PBEsol predicts that the (11-20) surface of Ga2NP (space group P3m1) (3.5 Å film) has an electron affinity of 3.3 eV.
PBEsol gives the (100) surface of Sc3In2N5 (space group C2/m) (18.6 Å film) an electron affinity of 3.6 eV.